Calculated properties

Compound	System	Method	Effective number of nearest neighbors of H	Mean H bond length [angstrom]
P21/c-phase ZrO2 with 3.12% of the cation sites taken by Y and 1.56% of the anion sites taken by H	zero external stress, random alloy modelled by one Zr31YO63H SQS	r2SCAN+rVV10	2.9	2.140